Simulation summary

NdIrGe2 in Immm
functional: DFT (r2SCAN)
bulk modulus B: 127 GPa